{"formula": "Sr3Pt3Zn", "sg": "Cmcm", "xc": "r2SCAN meta-GGA", "unscreened free-electron (Drude) plasma energy [eV]": 3.27, "smallest principal Drude plasma energy ħω_p [eV]": 2.83, "lowest plasmon energy [eV]": 10.48, "localized surface plasmon resonance quality factor −ε1/ε2 at 633 nm": 0.17, "solar energy absorption of an opaque layer [%]": 47, "T_vis of a 10 nm film [%]": 43}
{"formula": "Pb2NaKAs2", "sg": "P3m1", "xc": "r²SCAN+rVV10", "cell volume per atom [Å³/atom]": 30.2}